First-principles data

r²SCAN+rVV10//rev-vdW-DF2 run on the reaction SiH2I2* → SiH2I* + I* on Si-terminated NbSi2(10-12) precovered with 5.2 I per nm², 1.53 nm² cell (remark: the same calculation in rev-vdW-DF2 missed its lab check on clean surfaces' barriers; the surface itself rearranges; an adsorbed state may be short-lived; a lower path, on which other bonds change too, may exist) finished: reverse activation barrier from the separately adsorbed products = 2.05 eV
optB88-vdW//rev-vdW-DF2 run on the reaction N2H4* → NH2NH* + H* on Ir(111) precovered with 2.9 CH2CHCH2 per nm², 1.03 nm² cell (remark: the same calculation in rev-vdW-DF2 missed its lab check on clean surfaces' barriers; the layer rearranges into a higher form than its reference, and a lower one may exist) finished: reverse activation barrier from the separately adsorbed products = 1.02 eV
optB88-vdW//rev-vdW-DF2 run on surface reaction SiH2I2* → SiH2I* + I* over PtSi(011), Si-terminated, axes b < a < c, with a preadsorbed Pt density of 17.7 per nm², 1.58 nm² cell (remark: the same calculation in rev-vdW-DF2 missed its lab check on clean surfaces' barriers; the surface itself rearranges; an adsorbed state may be short-lived; the saddle is mainly another motion than the bond's breaking; further bonds break past the saddle) finished: reverse activation barrier from the separately adsorbed products = 1.54 eV
r²SCAN+rVV10//rev-vdW-DF2 run on Cl loss from adsorbed NiCl2 to give NiCl* and Cl* on the Al/Ni termination of NiAl(110) after preadsorption of 12.8 H atoms nm⁻², 0.94 nm² cell (remark: the same calculation in rev-vdW-DF2 missed its lab check on clean surfaces' barriers; the barrier may be too high, as the path starts above the reactants' lowest state; the saddle has no imaginary mode on a rigid slab; the layer rearranges into a higher form than its reference, and a lower one may exist) finished: reverse activation barrier from the separately adsorbed products = 0.71 eV, energy of the transition state relative to the gas-phase reactant = -2.26 eV, energy of the transition state less that on the clean surface, both relative to the gas = 0.30 eV
RPBE//rev-vdW-DF2 run on Cl loss from adsorbed NiCl2 to give NiCl* and Cl* on the Ni/Si termination of NiSi(111) after preadsorption of 5.2 I atoms nm⁻², 1.16 nm² cell (remark: the layer rearranges into a higher form than its reference, and a lower one may exist; the barrier may be too high, as the path starts above the reactants' lowest state; the saddle has no imaginary mode on a rigid slab; the saddle is mainly another motion than the bond's breaking) finished: reverse activation barrier from the separately adsorbed products = 1.02 eV
optB88-vdW//rev-vdW-DF2 run on reaction HCHO* → HCO* + H* on Ru(0001) precovered with 0.6 p-cymene per nm², 1.59 nm² cell, cymene: p-cymene (remark: the same calculation in rev-vdW-DF2 missed its lab check on clean surfaces' barriers; an adsorbed state may be short-lived) finished: reverse activation barrier from the separately adsorbed products = 0.41 eV
r²SCAN+rVV10//rev-vdW-DF2 run on SiH3CH3(ads) → CH3(ads) + SiH3(ads) on CoSi(100) (Co/Si termination, Co precoverage 20.5 nm⁻²), 1.17 nm² cell (remark: the same calculation in rev-vdW-DF2 missed its lab check on clean surfaces' barriers; the energy of spin polarization is rev-vdW-DF2's; an adsorbed state may be short-lived; the path may rise further; only an estimate, as no saddle converged; the slab's lower magnetic state isn't used; further bonds break past the saddle) finished: reverse activation barrier from the separately adsorbed products = 0.88 eV
RPBE//rev-vdW-DF2 run on the reaction C2H2* → 2 CH* on Si-terminated Mo3Si(110) precovered with 17.7 Si per nm², 1.35 nm² cell (remark: the surface itself rearranges; an adsorbed state may be short-lived; the search may have missed a lower arrangement of the layer; the barrier may be too low, as DFT didn't follow the whole path) finished: reverse activation barrier from the separately adsorbed products = 1.98 eV
r²SCAN+rVV10//rev-vdW-DF2 run on the reaction N2O* → N2* + O* on Mo(110) precovered with 2.3 acac per nm², 1.75 nm² cell, acac: acetylacetonate (remark: the same calculation in rev-vdW-DF2 missed its lab check on clean surfaces' barriers; the layer rearranges into a higher form than its reference, and a lower one may exist; the layer has a lower arrangement that the search missed) finished: reverse activation barrier from the separately adsorbed products = 3.39 eV
rev-vdW-DF2 run on splitting of Ir(CO)* into Ir* and CO* on Al/Ir-terminated IrAl(110) precovered by 6.8 Al(CH3) per square nanometre, 1.02 nm² cell (remark: this method missed its lab check on clean surfaces' barriers; the layer rearranges into a higher form than its reference, and a lower one may exist; the barrier may be too high, as the path starts above the reactants' lowest state) finished: reverse activation barrier from the separately adsorbed products = 0.95 eV
optB88-vdW//rev-vdW-DF2 run on the reaction SiH2I2* → SiHI2* + H* on Si-terminated IrSi(011) (axes b < a < c) precovered with 2.5 CH2CHCH2 per nm², 1.57 nm² cell (remark: the same calculation in rev-vdW-DF2 missed its lab check on clean surfaces' barriers; the layer rearranges into a higher form than its reference, and a lower one may exist) finished: reverse activation barrier from the separately adsorbed products = 1.94 eV
r²SCAN+rVV10//rev-vdW-DF2 run on H transfer to the surface (Si3H8* → SiH3SiH2SiH2* + H*) on the Si-terminated NiSi2(111) slab with a preadsorbed Ni layer of 15.6 atoms nm⁻², 1.15 nm² cell (remark: the same calculation in rev-vdW-DF2 missed its lab check on clean surfaces' barriers; an adsorbate has partly split; an adsorbed state may be short-lived) finished: reverse activation barrier from the separately adsorbed products = 0.95 eV
rev-vdW-DF2 run on reaction SiH3Cl* → SiH2Cl* + H* on Si-terminated MnP-type RhSi(011) (axes b < a < c) precovered with 8.8 Cl per nm², 1.58 nm² cell (remark: this method missed its lab check on clean surfaces' barriers; the layer rearranges into a higher form than its reference, and a lower one may exist; an adsorbed state may be short-lived) finished: reverse activation barrier from the separately adsorbed products = 1.40 eV
rev-vdW-DF2 run on reaction W(CH3)* → W* + CH3* on Si-terminated tetragonal WSi2(112) precovered with 14.5 Si per nm², 1.24 nm² cell (remark: this method missed its lab check on clean surfaces' barriers; an adsorbed state may be short-lived; the surface itself rearranges; the search may have missed a lower arrangement of the layer) finished: reverse activation barrier from the separately adsorbed products = 1.68 eV
rev-vdW-DF2 run on SiHCl3* scission to SiHCl2* + Cl* over Ni-terminated δ-phase Ni2Si (100) (lattice axes b < a < c) carrying 2.9 preadsorbed CH2CHCH2 per nm², 1.05 nm² cell (remark: this method missed its lab check on clean surfaces' barriers; the barrier may be too high, as the path starts above the reactants' lowest state; the layer rearranges into a higher form than its reference, and a lower one may exist) finished: reverse activation barrier from the separately adsorbed products = 1.04 eV, energy of the transition state relative to the gas-phase reactant = -0.25 eV, energy of the transition state less that on the clean surface, both relative to the gas = 1.06 eV